Calculated properties

With PBE0-D3(BJ)//ωB97X-D3(BJ), we obtain for the gas-phase ion-pair formation e⁻ + IrOCl4 → IrOCl3⁺ + Cl⁻ + e⁻ (remark: not checked against measurements) a thermochemical threshold energy at 0 K of 7.83 eV.
Calculations on the gas-phase dissociative electron attachment e⁻ + GaMeI2 → GaI2 + CH3⁻ with CCSD(T)//ωB97X-D3(BJ) (remark: not checked against measurements) yield a thermochemical threshold energy at 0 K of 2.96 eV.
With r2SCAN-D4//ωB97X-D3(BJ), we obtain for the gas-phase dissociative ionization e⁻ + AsH2(NMe2) → AsH2 + NMe2⁺ + 2 e⁻ (remark: not checked against measurements; a ground state's spin is unsure; the ion is taken intact, though it has a lower isomer) a thermochemical threshold energy at 0 K of 10.63 eV.
With CCSD(T)//ωB97X-D3(BJ), we obtain for the gas-phase dissociative ionization e⁻ + InH(OtBu) → In(OtBu)⁺ + H + 2 e⁻ (remark: not checked against measurements) a thermochemical threshold energy at 0 K of 9.12 eV.
Calculations on the gas-phase dissociative ionization e⁻ + nPrCOOH → CH3CH2CH2CO2 + H⁺ + 2 e⁻ (parent molecule: butyric acid) with ωB97M-V//ωB97X-D3(BJ) yield a thermochemical threshold energy at 0 K of 18.14 eV.
Calculations on the gas-phase ion-pair formation e⁻ + Ir(chd) → Ir⁻ + chd⁺ + e⁻ (chd: 1,3-cyclohexadiene) with PBE0-D3(BJ)//ωB97X-D3(BJ) (remark: not checked against measurements) yield a thermochemical threshold energy at 0 K of 8.75 eV.
With CCSD(T)//ωB97X-D3(BJ), we obtain for the electron-impact fragmentation of ZrOCl gas into the cation ZrCl⁺ and the atomic anion O⁻ (remark: not checked against measurements; some of this molecule's thresholds have a large triples correction) a thermochemical threshold energy at 0 K of 13.17 eV.
Calculations on the gas-phase ion-pair formation e⁻ + Ru(OH)2 → Ru(OH)⁺ + OH⁻ + e⁻ with r2SCAN-D4//ωB97X-D3(BJ) (remark: not checked against measurements) yield a thermochemical threshold energy at 0 K of 10.10 eV.
Calculations on the gas-phase dissociative ionization e⁻ + InMe(iPr) → In(iPr) + CH3⁺ + 2 e⁻ with CCSD(T)//ωB97X-D3(BJ) (remark: not checked against measurements) yield a thermochemical threshold energy at 0 K of 10.91 eV.
With B2GP-PLYP-D3(BJ)//ωB97X-D3(BJ), we obtain for the gas-phase dissociative ionization e⁻ + AlMe2(CH2Ph) → AlMe2 + CH2Ph⁺ + 2 e⁻ (remark: not checked against measurements) a thermochemical threshold energy at 0 K of 10.15 eV.
Calculations on the gas-phase dissociative ionization e⁻ + GaHMe → GaH⁺ + CH3 + 2 e⁻ with r2SCAN-D4//ωB97X-D3(BJ) (remark: not checked against measurements) yield a thermochemical threshold energy at 0 K of 9.85 eV.
Calculations on the gas-phase EI fragmentation pathway GeH(NH2)2 + e⁻ → [GeH(NH2)]⁺ + NH2 + 2e⁻ with r2SCAN-D4//ωB97X-D3(BJ) (remark: not checked against measurements) yield a thermochemical threshold energy at 0 K of 10.50 eV.
Calculations on the gas-phase dissociative ionization e⁻ + Co(CO)(NO)(SMe2) → Co(CO)(SMe2)⁺ + NO + 2 e⁻ with r2SCAN-D4//ωB97X-D3(BJ) (remark: not checked against measurements) yield a thermochemical threshold energy at 0 K of 8.63 eV.
Calculations on the gas-phase dissociative ionization e⁻ + MoCpH2 → MoCpH + H⁺ + 2 e⁻ with r2SCAN-D4//ωB97X-D3(BJ) (remark: not checked against measurements; a ground state's spin is unsure) yield a thermochemical threshold energy at 0 K of 16.43 eV.
Calculations on the gas-phase dissociative electron attachment e⁻ + FeCp(CO)2 → FeCp(CO)⁻ + CO with ωB97M-V//ωB97X-D3(BJ) (remark: not checked against measurements; spin-contaminated) yield a thermochemical threshold energy at 0 K of 0.62 eV.
Calculations on the gas-phase electron–CH2I2 collision process yielding the CHI2⁺ fragment ion, a neutral H atom and 2 free electrons with PBE0-D3(BJ)//ωB97X-D3(BJ) yield a thermochemical threshold energy at 0 K of 11.75 eV.